At the r²SCANh level, scheelite SrWO4 in I41/a (remark: the highest polar mode's) shows a frequency of the q = 0 transverse optical mode of 818 cm-1.

According to r²SCAN0, magnesium aluminum oxide spinel in Fd-3m (remark: the highest polar mode's) has a frequency of the q = 0 transverse optical mode of 695 cm-1.

According to r²SCAN+D4, ceria (CeO2) in Fm-3m has a frequency of the q = 0 transverse optical mode of 271 cm-1. When CeO2 (Fm-3m) is measured, the zone-centre TO phonon is 274 cm⁻¹ (fluorite).

According to GGA-PBEsol, rock-salt lead(II) selenide has a frequency of the q = 0 transverse optical mode of 50.3 cm-1. In experiments on it, the zone-centre TO phonon is 44 cm⁻¹ (300 K).

At the r²SCAN0 level, alpha-CsCl in Pm-3m shows a frequency of the q = 0 transverse optical mode of 96.1 cm-1. Experimentally, it has a zone-centre TO phonon of 99 cm⁻¹ (infrared reflectivity oscillator fit).

According to revTPSS, rock-salt NbC in Fm-3m has a frequency of the q = 0 transverse optical mode of 547 cm-1. In experiments on NbC (Fm-3m), the zone-centre TO phonon is 17 THz (zone-centre optical mode, TO and LO not distinguished).

According to r²SCANh, xenotime YPO4 in I41/amd (remark: the highest polar mode's) has a frequency of the q = 0 transverse optical mode of 1074 cm-1.

At the GGA-PBEsol level, α-potassium hydrogen fluoride (remark: the highest polar mode's) shows a frequency of the q = 0 transverse optical mode of 1572 cm-1.

According to B3LYP, ZrSnS3 in Pnma (remark: it relaxed far from the starting structure; the highest polar mode's) has a frequency of the q = 0 transverse optical mode of 324 cm-1.

At the vdW-DF-cx level, diamond cubic Si in Fd-3m shows a frequency of the q = 0 transverse optical mode of 509 cm-1 and a LO(Γ) frequency of 509 cm-1. Measurements on Si (Fd-3m) find a zone-centre TO phonon of 520 cm⁻¹ (bulk, zero pressure, Raman) and a zone-centre LO phonon of 520 cm⁻¹ (diamond, degenerate with TO, Raman).

At the r²SCAN level, potassium triniobate in Cmcm (remark: the highest polar mode's) shows a frequency of the q = 0 transverse optical mode of 995 cm-1.

According to vdW-DF3-opt2, KTaO3 in Pm-3m (remark: the highest polar mode's) has a frequency of the q = 0 transverse optical mode of 530 cm-1.

According to revPBE, scheelite-type barium molybdate in I41/a (remark: the highest polar mode's) has a frequency of the q = 0 transverse optical mode of 780 cm-1.

According to vdW-DF2, rock-salt lithium hydride has a frequency of the q = 0 transverse optical mode of 476 cm-1. Experimentally, it has a zone-centre TO phonon of 590 cm⁻¹ (NaCl type, infrared reflectivity oscillator fit).

According to HSEsol, zinc-blende indium(III) antimonide in F-43m has a frequency of the q = 0 transverse optical mode of 183 cm-1. In the lab, it shows a zone-centre TO phonon of 22.9 meV (zinc blende, single crystal, 300 K).